First-principles data

When trichloro(cyclopentadienyl)hafnium adsorbed on a full inhibitor layer of aniline (bound by aniline → C6H6N* + ½ H2; 5.4 per nm²), less one molecule per cell, on Cu(111) (clean surface) (1.48 nm² supercell) is calculated with r2SCAN+rVV10, the closest Hf···H contact, Hf of the molecule to H of an inhibitor is 3.13 Å, the z(Hf, precursor) − z(top heavy atom, undisturbed layer) is 3.8 Å and the Q_Bader(adsorbate) is 0.00 e.